With r²SCAN, we obtain for Cu₂HgSiO₄ [Pmn2₁] (-0.75% uniaxial strain along [010]) a strain energy E_s of 0.144 meV atom⁻¹ and a uniaxial tensile stress (negative in compression) of -0.432 GPa.